DFT results

r2SCAN+rVV10 run on Rb2P3 [Fmmm] finished: distance to the next valence band = 0.73 eV
r²SCAN run on Y2In2AlSn3 [Pmmm] finished: electrons per atom (filled shells, Y 4d) = 2.3, band centre from the Fermi level (filled shells, Y 4d) = -2.64 eV, electrons per atom (filled shells, In 5s) = 1.2, band centre from the Fermi level (filled shells, In 5s) = -5.51 eV, electrons per atom (filled shells, In 5p) = 2.0, band centre from the Fermi level (filled shells, In 5p) = -3.55 eV
r²SCAN run on Y2HfZrAs4 [P2/m] finished: field gradient Vzz (Hf) = -3.55 ×10²¹ V/m², field gradient's asymmetry (Hf) = 0.06, quadrupole coupling size (Hf) = 289 MHz, highest NQR line (Hf) = 61.9 MHz, field gradient Vzz (Zr) = -1.61 ×10²¹ V/m², field gradient's asymmetry (Zr) = 0.01
r²SCAN run on PdIn6Sn2 [Amm2] finished: resistivity times mean free path along worst axis = 17.5 ×10⁻¹⁶ Ω m²